Simulation summary

Al in Fm-3m, under an applied pressure of 3 GPa by r²SCAN+D4 -> average DOS within approximately ±0.2 eV of the Fermi level 0.331 states/eV per atom, mean Fermi speed 15.51 10⁵ m/s
L11 PtCu in R-3m, [0001] axis strained uniaxially by +1% by WC -> average DOS within approximately ±0.2 eV of the Fermi level 0.437 states/eV per atom, mean Fermi speed 7.288 10⁵ m/s
rock-salt HfN by LDA+SOC -> average DOS within approximately ±0.2 eV of the Fermi level 0.299 states/eV per atom, mean Fermi speed 10.83 10⁵ m/s
VNbC2 in P-6m2, constrained to the TaNbC2 lattice by PBEsol -> average DOS within approximately ±0.2 eV of the Fermi level 0.311 states/eV per atom